Calculated properties

SiO2 (amorphous, dried, strained and exposed Si, free OH: 1.4/nm²), C atom (bonded to 2 O and C) of intact adsorbed acetic acid, adsorbed at an areal density of 0.69/nm² by r²SCAN ΔSCF on r²SCAN+rVV10 geometries (remark: not checked against measurements; one small patch, and a learned potential made the glass; the surface is metastable, as it has a lower form; at best metastable, as a reacted form is lower; less sure, as electrons probably drifted into a level that the hole pulls down) → C 1s binding energy minus that of C bonded to 2 O and C in gaseous AcOH 0.98 eV, relaxation contribution to the C 1s chemical shift, referenced to carbon bonded to 2 O and one C in the free AcOH molecule -1.50 eV